{"compound": "La2NCl3", "space_group": "Ibam", "system": "+0.5% biaxial strain in the (001) plane", "method": "PET-MAD-S 1.6 (machine-learned potential)", "strain-induced change in total energy [meV per atom]": 0.351, "average in-plane stress (σxx + σyy)/2 (tensile > 0) [GPa]": 0.445}
{"compound": "MnNi₆V", "space_group": "Pmm2", "system": "shear strain of +1.5% between the [010] and [100] directions", "method": "SevenNet-0 (machine-learned potential)", "strain-induced change in total energy [meV per atom]": 0.478, "τ [GPa]": 0.918}